WMn2P12 (C2/c) by PBE → E_form -0.35 eV/atom
ordered TiS0.5Se1.5 (P3m1) by PBE+D3(BJ) → E_form -1.20 eV/atom
K2TaNbO6 (Pmm2) by MACE-MPA-0 (machine-learned potential) → E_form -2.71 eV/atom
In2Au3Sb5 (R3m) by PET-OMat-S (machine-learned potential) → E_form 0.04 eV/atom
Bi2CrO6 (I-42m) by PBE → E_form -1.47 eV/atom
CoPtPd2Si4 (Pm) by PET-OMat-S (machine-learned potential) → E_form -0.56 eV/atom
double perovskite Ba2FeMoO6 (Fm-3m) by r²SCAN → E_form -2.58 eV/atom
TiTa2Nb3N6 (P3m1) by LDA (remark: doubtful: it includes the strain energy of another functional's geometry) → E_form -1.61 eV/atom
Li3As (P6_3/mmc) by PBEsol → E_form -0.73 eV/atom [experiment: formation enthalpy -340 kJ/mol]
In2PCl (Pmn2_1) by r²SCAN (remark: doubtful: it includes the strain energy of another functional's geometry) → E_form -0.56 eV/atom
CdZnSn2O6 (R3) by PBE → E_form -1.46 eV/atom
HgCdSSe (Pmm2) by LDA → E_form -0.43 eV/atom